| Crystal | Symmetry | System | Method | Remark | Result |
|---|---|---|---|---|---|
| monoclinic hafnia | - | Pd_Hf center, total magnetic moment 1 μB for q = +1 and 0 μB for q = 0 | HSE06 | such energies were too low in their lab check | E_em^vert (e⁻ capture, initial q = +1) 4.18 eV |
| β-Si3N4 | P63/m | interstitial Si, net spin 0 μB at charge 0 and 1 μB at charge -1 | HSE06 | the spin is unsure; a lower electronic state was found; such energies were too low in their lab check | E_em^vert (e⁻ capture, initial q = 0) 0.26 eV; vertical photoionization energy for electron emission from charge state -1 2.99 eV; vertical transition energy for radiative hole capture, initial charge state -1 2.77 eV; E_abs for hole photoemission to the valence band from q = 0 (vertical) 5.51 eV |
| α-quartz silica | P3₂21 | S_O center, total magnetic moment 0 μB for q = +2 and 1 μB for q = +1 | HISS | it has rearranged away from the named sites; the same atoms are lower as another defect; a lower electronic state was found; such values missed their lab check | E_em^vert (e⁻ capture, initial q = +2) 4.33 eV; E_abs for hole photoemission to the valence band from q = +2 (vertical) 4.65 eV |
| diamond cubic Si | Fd-3m | S on Si's site next to interstitial H, net spin 0 μB at charge +1 and 1 μB at charge 0 | r2SCAN | depends on the cell's size; such energies were too low in their lab check | vertical transition energy for radiative hole capture, initial charge state 0 0.73 eV; E_abs for hole photoemission to the valence band from q = +1 (vertical) 0.77 eV |